Calculations on an O atom (bonded to 2 In, 1 Ga and 1 Zn at 1.88 to 2.51 Å) in amorphous InGaZnO4 (cooled at 3 K/ps) (defect-free, quenched sample 5) with LAK on r²SCAN geometries (remark: such values missed their lab check; a learned potential made the glass) yield an oxygen-17 quadrupolar coupling C_Q of -2.02 MHz.